Computed values

crystal; symmetry; case; theory; remark; result
gaseous Ir(EtCp)2; -; name: bis(ethylcyclopentadienyl)iridium; binary-encounter-Bethe (BEB) theory on G0W0 levels//ωB97X-D3(BJ); not checked against measurements; "8 eV total electron ionisation (EI) cross-section 1.16 Å²; 10 eV total electron ionisation (EI) cross-section 3.38 Å²; 12 eV total electron ionisation (EI) cross-section 5.87 Å²; 15 eV total electron ionisation (EI) cross-section 11.3 Å²; 20 eV total electron ionisation (EI) cross-section 21.0 Å²; 30 eV total electron ionisation (EI) cross-section 34.6 Å²"
bare GaAs(110); -; O atom (bonded to H and O) of intact adsorbed H2O2, coverage 0.74 per nm²; HSE06 ΔSCF on r2SCAN+rVV10 geometries; "not checked against measurements; at best metastable, as a reacted form is lower; less sure, as electrons probably drifted into a level that the hole pulls down"; shift in oxygen 1s binding energy from that of oxygen bonded to hydrogen and oxygen in H2O2 vapor -2.81 eV
(001)-oriented m-ZrO2 (P21/c) between two rhodium (110) electrodes shorted to each other; -; 8 cation planes thick, clamped to the polar phase's lattice, twofold axis a along the polar phase's long axis, fcc Rh strained to fit the film, abrupt single-domain model, planes counted from an interface, mean of both sides; r2SCAN+rVV10; not checked against measurements; "LDOS at EF (cation plane 1) 0.0645 per eV per cation; LDOS at EF (cation plane 2) 0.00325 per eV per cation; LDOS at EF (cation plane 3) 0.00019 per eV per cation; LDOS at EF (cation plane 4) 9e-06 per eV per cation"
F migration toward the interior of NiSi at its Ni/Si-terminated (111) facet; -; b < a < c, 1.3 × 10¹⁴ cm⁻² F, initial state the most stable surface site, final state the most stable site up to 2.15 Å deep; r2SCAN+rVV10 + harmonic transition-state theory on rescaled rev-vdW-DF2 geometries and vibrations; "not checked against measurements; a whole plane shifted sideways, so it may depend on the slab's size; the saddle leads to a state with a displaced host atom"; "log₁₀ rate constant (s⁻¹) at 200 °C -28.9; log₁₀ rate constant (s⁻¹) at 300 °C -21.6; log₁₀ rate constant (s⁻¹) at 400 °C -16.5"
solution equilibrium [Rh(H2O)6]^3+ + C2H8N2 <=> [Rh(C2H8N2)(H2O)4]^3+ + 2 H2O with water as the solvent; -; ligand, in any protonation state: ethylenediamine; LC-ωPBE-D3(BJ)/SMD//B3LYP-D4 with no outer waters; "the same calculation in ωB97M-V/SMD missed its lab check; the method's mean absolute error on like measurements is 10.4 log units"; lg K for complex formation at 25 °C 35.6
MoN; Pnma; Hf on Mo's site, rich limits set by the pure elements or spontaneous vacancies, ignoring other compounds; PBEsol on r2SCAN geometries; "not checked against measurements; the perfect host can distort, which makes this less sure"; "solution energy of Hf under Mo-rich conditions, relative to bulk Hf -2.02 eV; solution energy of Hf under N-rich conditions, relative to bulk Hf -3.09 eV"
gas-phase dissociative ionization e⁻ + Zr(tBu)(OMe)3 → Zr(OMe)3⁺ + tBu + 2 e⁻; -; -; ωB97M-V//ωB97X-D3(BJ); not checked against measurements; thermochemical threshold Eth(0 K) 8.48 eV
dissociation of adsorbed HCOOH into adsorbed CHOH and O on PF3-precovered Rh(111) (3.0 PF3 per nm²); -; slab cell with a surface area of 1.01 nm²; r2SCAN+rVV10//rev-vdW-DF2; "the same calculation in rev-vdW-DF2 missed its lab check on clean surfaces' barriers; the barrier may be too high, as the path starts above the reactants' lowest state; any barrier to entering the layer is left out; the slab's lower magnetic state isn't used"; transition-state energy referenced to the vapor-phase reactant 0.02 eV
the reaction SiH2CH3* → CH3* + SiH2* on Si-terminated ZrSi2(021) (axes c < a < b); -; -; r2SCAN+rVV10//rev-vdW-DF2; "the same calculation in rev-vdW-DF2 missed its lab check; the barrier may be too low, as DFT didn't follow the whole path; a much lower path may exist"; reaction barrier measured from the adsorbed reactant 1.80 eV
a shorted capacitor of wurtzite Al0.67Sc0.33N (0001) on Pt(111) and under Ti(0001); -; 8 cation planes thick, ordered alloy with zigzag chains of the rarer cation, fcc Pt and hcp Ti strained to fit the film, single domain, polarized toward the top interface, planes counted from the interface that the polarization points away from; r2SCAN+rVV10; "not checked against measurements; an electrode reconstructed; an interface reacted"; "Bader charge averaged over the cations in cation plane 1 2.23 e; Bader charge averaged over the cations in cation plane 2 2.23 e; Bader charge averaged over the cations in cation plane 3 2.23 e; Bader charge averaged over the cations in cation plane 4 2.23 e; Bader charge averaged over the cations in cation plane 5 2.23 e; Bader charge averaged over the cations in cation plane 6 2.23 e"
hydroxylated monoclinic ZrO2 (-111) surface with 4.5 bridging OH/nm², after uptake of 3.0 HCl/nm²; -; 1.33 nm² slab cell; HSE06//r2SCAN+rVV10; a rebuilt layer, which a real surface needn't reach; "valence band maximum of the slab's upper half relative to vacuum -8.13 eV; E_LUMO − E_vac for the upper half of the slab -2.84 eV"
glassy Zr2Al2O7; -; reaction Zr-O + NH3 → Zr-NH2 + H-O of one molecule with one Zr-O bond, reaction at one typical 2.17 Å bond, where the attacked Zr has 8 O ligands and the departing O binds 1 Al and 2 Zr at 97° and 112° to that bond; transition-state theory on r2SCAN+rVV10; "not checked against measurements; a learned potential made the glass; other bonds change too; the search is unsure in glasses with a metal; includes the molecule's move from another atom, where it may react more easily; the attacked bond doesn't fully break; no tunnelling or back reaction"; "decadic logarithm of the rate coefficient in s⁻¹ for a molecule in the site neighbouring the bond at 400 °C -5.0; decadic logarithm of the rate coefficient in s⁻¹ for a molecule in the site neighbouring the bond at 900 °C 2.8"